Computed values

When ZnTa<sub>2</sub>O<sub>6</sub> [P4<sub>2</sub>/mnm, tetragonal] is calculated with SevenNet-0 (machine-learned potential), the Hill-averaged shear modulus G<sub>H</sub> is 74.44 GPa, the aggregate Young's modulus Y (VRH) is 196.5 GPa, the elastic stiffness c11 is 231.3 GPa, the elastic stiffness c12 is 153.8 GPa, the elastic stiffness c13 is 137.9 GPa and the elastic stiffness c33 is 324.8 GPa.